First-principles data

r²SCAN run on tetragonal Ca2Ni7ZnP3 (I-4m2) (remark: the magnetic order is undecided) finished: net magnetic moment μ = 0.0 μB per atom
r2SCAN+rVV10 run on triclinic Hg8Cd15NbSe16S8 (P1) finished: K_0 = 55 GPa
r²SCAN run on Ni5Cu7 (Cmmm) (remark: the magnetic order is undecided) finished: net magnetic moment μ = 0.2 μB per atom
r²SCAN run on orthorhombic Sm2Ta3O8S2 (110) (Pbam) (remark: may be polar) finished: specific surface energy = 1.1 J/m²